{"compound": "Fd-3m LaRu2(100) grown on I4/mcm TiSb2(101), fit 2", "method": "r2SCAN+rVV10", "separation work [J/m²]": 3.00, "d_min (film–substrate) [Å]": 2.41, "Φ(LaRu2) − Φ(TiSb2) [eV]": -0.625}
{"compound": "Ag(111)/1L-GaSe junction", "method": "r2SCAN+rVV10", "unrelaxed interfacial cleavage energy [J/m²]": 0.503, "interlayer spacing at the contact [Å]": 2.87, "WF of the contact [eV]": 4.54, "vacuum level shift on adding the 2D layer [eV]": -0.595}
{"compound": "In2AlN3", "space_group": "Cmc21, no. 36", "method": "r2SCAN+rVV10", "density ρ [g/cm³]": 6.09, "E_compound − E_competing phases [meV per atom]": 41, "cohesive energy per atom [eV atom⁻¹]": 4.52}
{"compound": "Cmcm ZrGe2(010) on Pnnm InS(010)", "method": "r2SCAN+rVV10", "d_min (film–substrate) [Å]": 2.47, "interface dipole potential step ΔV [eV]": -2.49}